Calculated properties

formula	case	theory	remark	log10 of the reactive sticking coefficient at 300 °C, neglecting site blocking by the layer
reaction MoHCp(CO)3* → MoCp(CO)3* + H* on Mo(110) precovered with 1.7 (Cp) per nm²	supercell area of 1.75 nm²	harmonic transition-state theory on RPBE//rev-vdW-DF2	may be too fast, as any rise to the separated fragments isn't counted	0.0